DFT results

Compound  System  Method  Remark  Length of the newly formed Ge-H bond in the product [angstrom]
Si$_{0.5}$Ge$_{0.5}$(100) 2×1 with a single H bonded to each dimer atom  etch step (*Ge)GeF3 + HF(g) + H2O(g) → *GeH + GeF4(g) + H2O(g) (HF breaking the last Ge-Ge back bond, with H2O as the proton's relay; once the site has reacted with 2 HF), simulation cell with a 1.22 nm² cross-section parallel to the surface  r2SCAN+rVV10  one random arrangement of the alloy  1.53